When LaCd2 in Fd-3m is calculated with PET-OMat-S (machine-learned potential), the enthalpy of formation is -0.34 eV/atom.

We ran PET-OMat-S (machine-learned potential) on CoPd₃Ni₈ in C2/m and found that its V/N is 12.0 A^3/atom.